1. Co2CrGaO6 (space group R3, #146), -0.8% isotropic strain within the (0001) plane: GGA-PBEsol maximum spin magnetic moment on a single atom 2.518 μB, median optical transition energy 1.306 eV, strain energy E_s 1.508 meV/atom, average in-plane stress (σ_xx + σ_yy)/2 (tensile > 0) -3.129 GPa